Simulation summary

| formula | symmetry | functional | average volume per atom [Å3/atom] |
|---|---|---|---|
| orthorhombic ScRu<sub>2</sub>RhB<sub>2</sub> | Cmmm | PBEsol | 12.4 |
| MgWRh2 | P4/mmm | PBEsol | 14.6 |